Calculated properties

Compound, Symmetry, Theory, ΔEf [eV per atom]
rhombohedral Cd2Hg2Se3Te, "R3m, #160", DFT-PBEsol, -0.34